First-principles data

## trigonal K8Li8Pb7VF48 (space group P312, No. 149)
PBE0 results
calculated bandgap energy: 4.20 eV